Calculated properties

Rh3Al4 [R-3m], (0001) surface, 6.7 Å film by HSE12+SOC (remark: doubtful: it includes the strain energy of another functional's geometry) => surface energy γ 1.7 J/m^2
Ti₄Rh₃Co [P4/mmm, #123], vanadium atom occupying a Ti lattice site (13-fold site), 1 in every 16 substituted by DFT (PBEsol) => substitution energy 0.9 eV
Sc₅SiSe₄, (100)-oriented film, ≈9-Å-thick layer, film plane {310} in the underlying cubic frame, outermost Se exchanged for Te by DFT (PBEsol) => nearest-neighbor distance averaged over all atoms 2.600 Å, height difference Δz between the highest and lowest atoms 8.550 Å, nearest-neighbor distance between a substituted site and the rest of the film 2.797 Å
La3PSe2 [C2/m] by DFT (PBEsol) => Debye temperature from elastic constants 284.0 K
Zr₂In(112̄0) surface [P6₃/mmc, #194], 10.0 Å thick film by r2SCAN+rVV10+SOC => calculated band gap Eg 0.0 eV
BiNO4 [Aem2], sheet, 2 layers by DFT (LDA) => electron affinity χ 5.7 eV
Hf₃TaNb₃C₇ [Cm, #8], neutral C-site vacancy (site 5 of 7), 42-atom supercell by DFT (r2SCAN) => N(E) within ~0.4 eV of EF 0.258 states/eV per atom
TiAg₃Zn₁₂ [P4/mmm, #123] by DFT (PBEsol) => compression modulus 106 GPa
Sn2GeN4 [Imma] by PET-MAD-S 1.6 (machine-learned potential) => Voigt–Reuss–Hill shear modulus 112.0 GPa, aggregate Young's modulus Y (VRH) 281.8 GPa, max. Γ phonon freq. (computed cell) 798.1 cm-1, mixing energy relative to Ge₃N₄ and Sn₃N₄ in the Fd3̄m structure 55.51 meV per atom, Poisson's ratio (Voigt–Reuss–Hill average) 0.258, calculated Vickers hardness (empirical relation) 16.91 GPa
In₄Ga₃Sb₇ [Cm, #8], neutral Sb-on-Ga antisite (site 1 of 3), 42-atom supercell by DFT (r2SCAN) => calculated HOMO-LUMO energy gap ΔEHL 0.000 eV
Ir₂Co₂PbGeO₁₂ [P31m, #157] by DFT (PBEsol) (remark: doubtful) => average volume per atom 10 Å3/atom
SrPdCuAsSb [P4/nmm], (100) surface, 4.5 Å film by vdW-DF3-opt1 (remark: doubtful) => N(E) within ~0.2 eV of EF 0.463 states/eV per atom
VNi₁₄Ge [P4/mmm, #123], neutral Ni-site vacancy (site 2 of 5), 32-atom supercell by r2SCAN+rVV10 (remark: doubtful) => N(E) within ~0.4 eV of EF 0.947 states/eV per atom, spin polarisation of the electronic states near the Fermi level -60.38 %, M_tot per cell 12.32 μ_B, largest on-site spin moment 0.922 μ_B
ScAu₈Ga₂ [P1̄, #2] by DFT (r2SCAN) (remark: doubtful: it includes the strain energy of another functional's geometry) => E_f -0.3 eV per atom
Ca₂MnI₆, Cu atom occupying a Mn lattice site in a sheet, 1 in every 4 substituted by hybrid DFT (HSE06) => M_tot per cell 16 μ_B, largest on-site spin moment 4.724 μ_B
Zr₂TiN(112̄0) surface [P6₃/mmc, #194], 7.9 Å thick film by HISS => N(E) within ~0.2 eV of EF 0.613 states/eV per atom
cubic Y₂O₃ [Ia3̄, #206], Ba atom occupying an Y lattice site (site 1 of 2), 1 in every 16 substituted by SOGGA (remark: doubtful: it includes the strain energy of another functional's geometry) => substitution energy 5.2 eV
CsRbOsO4 [I-4], Ba substituting for Rb, 1 in 4 by DFT (r2SCAN) => M_tot per cell 1 μ_B, largest on-site spin moment 0.112 μ_B
Zr₂WTi₂C₅ [R3̄m, #166], P atom occupying a C lattice site (next to 6 Ti), 1 in every 20 substituted by DFT (PBEsol) => N(E) within ~0.4 eV of EF 0.266 states/eV per atom
CoAs₂O₆(101̄1) surface [P3̄1m, #162], 12.1 Å thick film by r2SCAN+rVV10 (remark: not the ground state) => largest on-site spin moment 2.692 μ_B
LaZn₄ [Cmcm, #63], neutral Zn-site vacancy (site 3 of 3), 30-site supercell, μ_Zn at the Zn-rich limit by hybrid DFT (HSE06) (remark: doubtful: it includes the strain energy of another functional's geometry) => E_form 1.2 eV
WSi, (101) film, about 11 Å thick, with Al for the outermost Si by hybrid DFT (HSE06) => N(E) within ~0.2 eV of EF 0.353 states/eV per atom
Co₃CuAl₄ [P4/mmm, #123], Cd atom occupying an Al lattice site (13-fold site), 1 in every 16 substituted by DFT (PBEsol) => N(E) within ~0.4 eV of EF 0.412 states/eV per atom
TaNb₂Mo₃(110) surface [P4/mmm, #123], 4.5 Å thick film by DFT (LDA) (remark: doubtful: it includes the strain energy of another functional's geometry) => surface energy γ 3.1 J/m^2
Sc₅Pd₄Si₆ [C2/m, #12], neutral interstitial O atom, 30-atom supercell by DFT (r2SCAN) => N(E) within ~0.4 eV of EF 0.313 states/eV per atom
Ga₂BAs₂Sb [Imm2, #44] by HSEsol+SOC (remark: doubtful) => conduction-band effective mass 0.18 m_e
Ti13Si3 [Pmm2], neutral Ti vacancy (site 7 of 9), 32-atom cell by DFT (PBEsol) => N(E) within ~0.4 eV of EF 1.140 states/eV per atom
Sc4Ni2ZnGa [R-3m], Li substituting for Ni, 1 in 8 by DFT (r2SCAN) => a 4.590 Å, lattice parameter c 22.82 Å, average nearest-neighbor distance at the 8-coordinate dopant site 2.916 Å, ΔV_atom/V_atom 1.545 %
CdZn₇S₆Te₂ [P3m1, #156] by DFT (r2SCAN) => E_f -0.8 eV per atom
Hf₄SnS₁₀ [C2/m, #12] by PET-OMAD-S+D3(BJ) (machine-learned potential) => E_f -1.5 eV per atom
Na₂TiO₃(001) surface [C2/c, #15], 5.0 Å thick film by PBEsol+U (remark: doubtful: it includes the strain energy of another functional's geometry) => surface energy γ 0.9 J/m^2
Ba₂BiTaO₆ [R3̄, #148], Co atom occupying a Bi lattice site, 1 in every 4 substituted by DFT (r2SCAN) (remark: doubtful: the moment doesn't fit the electron count, so bands are partly filled on this k-mesh) => M_tot per cell 3.407 μ_B, largest on-site spin moment 2.771 μ_B